Calculated properties

Cu Σ5(310) grain boundary with substitutional S at the tight site | DFT-r2SCAN | excess volume 0.940 Å | specific resistance 0.794 fΩ m²
a Σ5(310) grain boundary in Mo with O in hole 1, in a 2-fold cell | DFT-r2SCAN | excess volume 0.346 Å | specific resistance 0.994 fΩ m²